{"formula": "clean NiSi(010) (Pnma setting, b the shortest axis)", "case": "O atom (bonded to H and C, and to Si of the surface; donating an H bond to O) of intact adsorbed hexafluoroacetylacetone (enol), surface coverage 0.89 nm⁻²", "xc": "RPBE ΔSCF on r²SCAN+rVV10 geometries", "remark": "its lab check passed, but had no case like this; the thin slab distorts; the surface is metastable, as it has a lower form", "oxygen 1s electron binding energy below the Fermi level after calibration against a single experimental peak [eV]": 533.62}
{"formula": "bare monoclinic ZrO2(-111)", "case": "surface O atom (bonded to 2 Zr, and to Zr of the adsorbate; 0.1 Å above the adsorbate-free surface's top heavy atom) beside reacted Zr(NMe2)4 (split into C6H18N3Zr (on O and Zr) and C2H6N (on Zr)), coverage 0.75 per nm²", "xc": "HSE06 ΔSCF on r²SCAN+rVV10 geometries", "remark": "its lab check passed, but had no case like this; other products may be lower", "oxygen 1s ionisation energy referred to the adsorbate-free surface's vacuum level after calibration against a single measured line [eV]": 535.00, "ΔE_B(O 1s) relative to the substrate line [eV]": -0.18}
{"formula": "amorphous InGaZnO4 with 6.9 OH per nm²", "case": "O atom (in CH4AlO; bonded to H and Al; accepting an H bond from O) of the adsorbed product of the step O-AlMe2* + H2O → O-AlMe(OH)* + CH4 (earlier: AlMe3 monomer binds at O-H and loses Me as CH4), coverage 0.86 per nm²", "xc": "HSE06 ΔSCF on r²SCAN+rVV10 geometries", "remark": "its lab check passed, but had no case like this; one small patch, and a learned potential made the glass; the surface is metastable, as it has a lower form; the product may have lower forms", "oxygen 1s ionisation energy referred to the adsorbate-free surface's vacuum level after calibration against a single measured line [eV]": 535.61, "ΔE_B(O 1s) relative to the substrate line [eV]": 1.08}
{"formula": "bare (0001)-oriented ruthenium surface", "case": "O atom (in CO; bonded to C) of reacted CoCp(CO)2 (split into C6H5CoO (on Ru) and CO (on Ru)), surface coverage 0.99 nm⁻²", "xc": "RPBE ΔSCF on r²SCAN+rVV10 geometries", "remark": "its lab check passed, but had no case like this; other products may be lower", "oxygen 1s electron binding energy below the Fermi level after calibration against a single experimental peak [eV]": 531.78}